With PBEsol ΔSCF on r²SCAN geometries, we obtain for P_Al in AlN (aluminum nitride) (charge +2, atom: N with 1 P at 1.69 Å and 3 Al at 2.01 Å, 1.7 Å from the defect) (remark: such values missed their lab check) a N 1s core-level binding energy shift from the defect-free crystal of 2.38 eV.